Computed values

r2SCAN meta-GGA predicts that Zr$_2$Al (space group I4/mcm, No. 140) (+4.5% [100] uniaxial strain, lateral dimensions fixed) has an average distance from each atom to its closest neighbor of 2.882 Å, a minimum first-shell distance around Al of 2.703 Å and a longest Al–neighbour distance in the first coordination sphere of 2.986 Å.
r2SCAN meta-GGA gives La$_2$InGa$_3$Al$_4$ (space group Amm2, No. 38) (+1.6% [001] uniaxial strain, lateral dimensions fixed) an average distance from each atom to its closest neighbor of 2.760 Å, a minimum first-shell distance around In of 2.706 Å and a longest In–neighbour distance in the first coordination sphere of 2.770 Å.
HSE06 hybrid DFT predicts that Rb3Bi3Te2SSe3 (space group Cm) (on the lattice of K3Bi3Te2SSe3) has an average distance from each atom to its closest neighbor of 3.006 Å and an average of the 6 shortest interatomic distances from the Rb site of 3.423 Å.
r2SCAN meta-GGA predicts that SrLaGa$_4$ (space group I$\bar{4}$m2, No. 119) (same cell size and shape as SrLaSi$_4$) has an average distance from each atom to its closest neighbor of 2.616 Å and an average of the 3 shortest interatomic distances from the Ga site of 2.422 Å.
r2SCAN meta-GGA predicts that CsRb3K2As2 (space group P3m1) (+2% uniaxial strain along [0001], other dimensions held) has an average distance from each atom to its closest neighbor of 3.557 Å, a minimum first-shell distance around As of 3.407 Å and a longest As–neighbour distance in the first coordination sphere of 3.905 Å.
r2SCAN meta-GGA gives Ti$_2$N (space group P$\bar{3}$m1, No. 164) (same cell size and shape as Hf$_2$N) an average distance from each atom to its closest neighbor of 2.168 Å and an average of the 3 shortest interatomic distances from the Ti site of 2.168 Å.
r2SCAN meta-GGA predicts that CuRh$_2$ (space group P$\bar{3}$m1, No. 164) (same cell size and shape as IrRh$_2$) has an average distance from each atom to its closest neighbor of 2.696 Å and an average of the 12 shortest interatomic distances from the Cu site of 2.696 Å.
r2SCAN+rVV10 predicts that Hf4S5Te3 (space group P3m1) (on the lattice of Ti4S5Te3) has an average distance from each atom to its closest neighbor of 2.611 Å and a mean distance between the Hf site and its first-shell neighbors of 2.595 Å.
r2SCAN meta-GGA gives Li$_2$BaSe$_2$ (space group P$\bar{3}$m1, No. 164) (same cell size and shape as Li$_2$BaS$_2$) an average distance from each atom to its closest neighbor of 2.587 Å and an average of the 4 shortest interatomic distances from the Se site of 2.554 Å.
r2SCAN meta-GGA predicts that VIr2Rh (space group P4/mmm) (+2% biaxial strain in the (110) plane, other dimensions held) has an average distance from each atom to its closest neighbor of 2.693 Å, a minimum first-shell distance around V of 2.693 Å and a longest V–neighbour distance in the first coordination sphere of 2.747 Å.
r2SCAN meta-GGA predicts that MgSe (space group P42/mnm) (+3.38% shear strain between [001] and [110]) has an average distance from each atom to its closest neighbor of 2.549 Å, a minimum first-shell distance around Mg of 2.546 Å and a longest Mg–neighbour distance in the first coordination sphere of 2.590 Å.
r2SCAN meta-GGA gives HfMo$_3$N$_4$ (space group I4/mmm, No. 139) (same cell size and shape as HfTi$_3$N$_4$) an average distance from each atom to its closest neighbor of 2.147 Å and an average of the 6 shortest interatomic distances from the Mo site of 2.159 Å.
r2SCAN meta-GGA predicts that Ag$_2$CuSbS$_4$ (space group I$\bar{4}$, No. 82) (same cell size and shape as Ag$_2$CuAsS$_4$) has an average distance from each atom to its closest neighbor of 2.315 Å and an average of the 4 shortest interatomic distances from the Sb site of 2.367 Å.
r2SCAN meta-GGA gives Fe$_7$Ga (space group I4/mmm, No. 139) (+3% equibiaxial strain in (110), other strain components zero) an average distance from each atom to its closest neighbor of 2.528 Å, a minimum first-shell distance around Fe of 2.517 Å and a longest Fe–neighbour distance in the first coordination sphere of 3.042 Å.
r2SCAN meta-GGA predicts that Ta$_2$Mo$_3$ (space group I4/mmm, No. 139) (same cell size and shape as W$_2$Mo$_3$) has an average distance from each atom to its closest neighbor of 2.708 Å and an average of the 8 shortest interatomic distances from the Ta site of 2.749 Å.
r2SCAN meta-GGA predicts that W$_4$V$_2$CN (space group P$\bar{3}$m1, No. 164) (same cell size and shape as Ti$_4$V$_2$CN) has an average distance from each atom to its closest neighbor of 2.290 Å and an average of the 3 shortest interatomic distances from the W site of 2.129 Å.
r2SCAN meta-GGA gives ZrAl2Ga (space group I4/mmm) (on the lattice of ZrAl2Si) an average distance from each atom to its closest neighbor of 2.715 Å and an average of the 12 shortest interatomic distances from the Ga site of 2.881 Å.
r2SCAN meta-GGA gives HfPbGe2O8 (space group C2/m) (on the lattice of HfSnGe2O8) an average distance from each atom to its closest neighbor of 1.905 Å and an average of the 6 shortest interatomic distances from the Pb site of 2.119 Å.
DFT (PBEsol) predicts that WZr3Si3Ge (space group Pm) (on the lattice of WTi3Si3Ge) has an average distance from each atom to its closest neighbor of 2.585 Å and an average of the 12 shortest interatomic distances from the Zr site of 2.781 Å.
r2SCAN meta-GGA gives HfGe$_2$ (space group Fddd, No. 70) (same cell size and shape as TiGe$_2$) an average distance from each atom to its closest neighbor of 2.612 Å and an average of the 10 shortest interatomic distances from the Hf site of 2.789 Å.
DFT (PBEsol) predicts that Hf$_4$Cr (space group I4/m, No. 87) (same cell size and shape as Ta$_4$Cr) has an average distance from each atom to its closest neighbor of 2.617 Å and an average of the 14 shortest interatomic distances from the Hf site of 2.977 Å.
r2SCAN meta-GGA predicts that palmierite-type Sr$_3$V$_2$O$_8$ (+3% equibiaxial strain in (10$\bar{1}$0), other strain components zero) has an average distance from each atom to its closest neighbor of 1.906 Å, a minimum first-shell distance around V of 1.702 Å and a longest V–neighbour distance in the first coordination sphere of 1.724 Å.
r2SCAN meta-GGA gives cubic Ca$_2$Si (+4.5% [001] uniaxial strain, lateral dimensions fixed) an average distance from each atom to its closest neighbor of 3.151 Å, a minimum first-shell distance around Ca of 3.151 Å and a longest Ca–neighbour distance in the first coordination sphere of 3.151 Å.
r2SCAN meta-GGA gives ZnSnF$_6$ (space group R$\bar{3}$, No. 148) (+3% equibiaxial strain in (0001), other strain components zero) an average distance from each atom to its closest neighbor of 1.983 Å, a minimum first-shell distance around Zn of 2.025 Å and a longest Zn–neighbour distance in the first coordination sphere of 2.025 Å.